rVV10 predicts that SnGe3SeTe3 (Pm) (-1% biaxial strain in the (001) plane) has an energy relative to the unstrained cell of 1.276 meV/atom and a mean in-plane stress, positive in tension of -0.692 GPa.

DD-PBE0 gives orthorhombic Na2CdSiS2Se2 (Fmm2) a calculated smallest direct gap of 3.269 eV.

DFT (r2SCAN) predicts that Ti2NAs (P63/mmc) has a resistivity from phonons at 300 K (in the basal plane) of 26.18 μΩ cm, a resistivity from phonons at 300 K (along c) of 27.27 μΩ cm, an electron-phonon coupling constant λ of 0.247 and an electrons' mean free path at 300 K of 9.938 nm.

DD-RSH-CAM predicts that tetragonal Rb2ZrBr5I (I4mm) has a calculated band gap of 4.88 eV.